First-principles data

Calculations on MoSi2-type AlAu$_2$ with DFT (r2SCAN) yield a near-Fermi-level density of states (DOS, window half-width ≈ 0.2 eV) of 0.222 states/eV per atom and a Fermi velocity averaged over the Fermi surface of 12.31 10⁵ m/s.
Calculations on Sr$_2$CaInC [P4/mmm] with WC (remark: without LO-TO splitting) yield a highest optical phonon frequency at Γ of 323 cm-1.
Calculations on MgZnSSe [Pmm2] with DFT (r2SCAN) yield an average volume per atom of 22.7 Å3/atom.
Calculations on MnCr3Al2B4 [Cm] with DFT (r2SCAN) yield a compression modulus of 248 GPa.
With PET-OMat-S (machine-learned potential), we obtain for Cd6S3Se2Te [P-4m2] a compression modulus of 46 GPa.
Calculations on InGa$_3$P$_3$Sb [P3m1] (+1.6% biaxial strain in the (11-20) plane, other dimensions held) with optPBE-vdW yield a strain energy per atom of 5.112 meV/atom and an average of the two in-plane principal stresses (tension taken as positive) of 2.118 GPa.
With PBE0-1/3, we obtain for GaAlSSe$_2$ [Cc] (-4.5% biaxial strain in the (001) plane, other dimensions held) a theoretical minimum direct energy gap of 4.603 eV, a strain energy per atom of 30.80 meV/atom and an average of the two in-plane principal stresses (tension taken as positive) of -5.256 GPa.
With optPBE-vdW, we obtain for MoCuAl [Fmmm] a near-Fermi-level density of states (DOS, window half-width ≈ 0.2 eV) of 0.547 states/eV per atom.
With DFT (PBEsol), we obtain for Ag$_2$ZnSiS$_2$TeSe [Cm] a Voigt–Reuss–Hill shear modulus of 18.43 GPa, an aggregate Young's modulus Y (VRH) of 50.09 GPa, a highest Γ-point phonon frequency of the simulation cell of 442.9 cm-1, an E$_{mix}$ (ref. Ag$_2$ZnSiS$_2$Te$_2$ and Ag$_2$ZnSiS$_2$Se$_2$, both Fmm2) of -2.090 meV/atom, a ν$_{VRH}$ of 0.359 and a longitudinal sound velocity v$_l$ (polycrystalline) of 3.996 km/s.
With DFT (PBEsol), we obtain for ordered CdS$_{0.5}$Te$_{0.5}$ [Pmn2$_1$] (at 0.5 GPa) a lowest optical phonon frequency at Γ (imaginary shown as negative) of 30.49 cm-1.
With BLYP, we obtain for Hf$_5$BN$_4$ [I4/m] (at 6 GPa) an average volume per atom of 12.3 Å3/atom.
Calculations on Ga$_4$BSb$_5$ [Imm2] with DFT (PBEsol) yield an average volume per atom of 26.1 Å3/atom.
Calculations on LaYFe$_2$Ge$_2$Si$_4$ [Amm2] (on the lattice of LaYRu2Ge2Si4) with rev-vdW-DF2 yield a near-Fermi-level density of states (DOS, window half-width ≈ 0.2 eV) of 0.469 states/eV per atom.
With DFT (PBEsol), we obtain for HfSn2C3 [P3m1] (remark: without LO-TO splitting) a highest optical phonon frequency at Γ of 663 cm-1.
Calculations on HfPdAgGa [F-43m] with DFT (LDA) yield a near-Fermi-level density of states (DOS, window half-width ≈ 0.2 eV) of 0.374 states/eV per atom and a Fermi velocity averaged over the Fermi surface of 5.546 10⁵ m/s.
With DFT (PBEsol), we obtain for Cd$_2$HgZnSe$_4$ [P-4m2] a Voigt–Reuss–Hill shear modulus of 17.32 GPa, an aggregate Young's modulus Y (VRH) of 46.99 GPa, a C$_{11}$ of 82.43 GPa, a C$_{12}$ of 32.60 GPa, a C$_{13}$ of 48.25 GPa and a C$_{33}$ of 69.76 GPa.